Sc2MnFeO6 in Fm-3m was studied in r²SCAN, where its total magnetic moment per atom equals 0.7 Bohr magnetons per atom.